formula & system & functional & remark & Si 2p3/2 binding energy shift relative to Si bonded to 3 C and one Cl in gas-phase SiMe3Cl [eV] & initial state contribution to the Si 2p3/2 XPS shift relative to Si bonded to 3 C and Cl in SiMe3Cl vapour [eV] & ΔE_FS(Si 2p3/2) relative to Si bonded to 3 C and Cl in gaseous SiMe3Cl [eV] \\
\hline
clean amorphous HfO₂ surface & Si atom (in C3H9Si; bonded to 3 C, and to O of the surface) of reacted SiMe3Cl (split into C3H9Si (on O) and Cl (on Hf)), coverage 0.84 per nm² & r²SCAN ΔSCF on r²SCAN+rVV10 geometries & not checked against measurements; one small patch, and a learned potential made the glass; other products may be lower & -0.95 & 0.08 & -1.03 \\